- CH2C(CH2)CO adsorbed on Ru(0001): rev-vdW-DF2 shortest bond from adsorbate C to surface Ru 2.04 Å, shortest bond from adsorbate O to surface Ru 2.10 Å, longest C-H bond length within the adsorbate 1.10 Å, longest C-C bond length within the adsorbate 1.48 Å, C-O bond length within the adsorbate 1.30 Å